First-principles data

ordered In₀.₅Al₀.₅P [No. 115], Pt incorporated on the Al sublattice by DD-RSH-CAM → zero-phonon line for electron capture in charge state 0 1.42 eV, Franck–Condon relaxation energy on electron trapping by the 0 charge state 0.22 eV, average vibrational quantum for electron capture by a centre of charge 0 32 meV, lower bound on the electron–phonon coupling strength (Huang–Rhys S) for electron capture at defect charge 0 6.6, classical barrier for electron capture by multiphonon emission at a center of charge 0 1.68 eV, luminescence peak if a centre of charge 0 captures an electron radiatively 1.20 eV
ordered In₀.₂₅Al₀.₇₅P [No. 215], Au incorporated on the In sublattice, alloy with an ordered atomic arrangement by DD-RSH-CAM → ZPL for capture of a valence-band hole (initial charge state -2) 1.42 eV, relaxation energy for hole capture in charge state -2 0.21 eV, mean phonon energy ħω for hole capture at q = -2 37 meV, lower bound on the HR factor for hole capture at charge -2 5.7, classical activation energy for non-radiative capture of a hole by the defect with charge -2 1.74 eV, vertical emission energy for radiative hole capture by the -2 state 1.21 eV